Calculated properties

DFT-PBE run on monoclinic TiAl4 [#12] finished: formation energy per atom = -0.19 eV atom⁻¹
DFT (LDA) run on rhombohedral GaBAsSb [#160] finished: formation energy per atom = 0.07 eV atom⁻¹